DFT results

We ran r2SCAN on CSi3 (space group No. 5) and found that its avg. NN distance at the C site (4 neighbors) is 1.824 Å.

When Zr6NiTe2 (space group No. 189) is calculated with PBE, the formation enthalpy is -0.59 eV per atom.